Calculated properties

With r²SCAN, we obtain for V2TaNbO8 [C222] (remark: doubtful: it includes the strain energy of another functional's geometry) an alloy formation enthalpy from the I-4m2 parent compounds VNbO4 and VTaO4 of 1.915 meV atom⁻¹.